Computed values

According to HSE06, a Mg substitutional on Si in 4H-silicon carbide (4H polytype, charge -1, spin 1/2, on the quasi-cubic site of Si, about Cs symmetry, nucleus: C with 4 Si at 1.88 to 1.90 Å, 2.88 Å from the atom with the most spin, mean of 2 alike) has a principal ¹³C hyperfine value (smallest in size) of 4.83 MHz, a principal ¹³C hyperfine value (middle in size) of 5.03 MHz, a principal ¹³C hyperfine value (largest in size) of 26.0 MHz and a core-polarization part of the isotropic ¹³C hyperfine coupling of -7.75 MHz. At the HSE06 level, a substitutional Cl impurity in carbon (space group Fd-3m) (charge +1, spin 1, about C2v symmetry, nucleus: C with 4 C at 1.53 to 1.56 Å, 2.55 Å from the atom with the most spin, mean of 2 alike) shows a principal ¹³C hyperfine value (smallest in size) of 6.64 MHz, a principal ¹³C hyperfine value (middle in size) of 7.92 MHz, a principal ¹³C hyperfine value (largest in size) of 8.22 MHz and a core-polarization part of the isotropic ¹³C hyperfine coupling of -0.79 MHz.